Calculated properties

| Compound | Symmetry | System | Theory | Remark | E_seg per Ge atom (bulk → relaxed cleavage surface, negative values weaken cohesion) [eV] | Relative change in relaxed cleavage energy compared with the pristine crystal [%] |
|---|---|---|---|---|---|---|
| Fe | Im-3m | cleavage through a sheet of Ge on Fe sites in the (110) plane, 4.55 Ge per nm² or 1 per 4 primitive cells of the plane, neutral cell, cut between atomic planes 1.97 Å apart | DFT (PBEsol) | this method missed its lab check | -1.34 | -16.6 |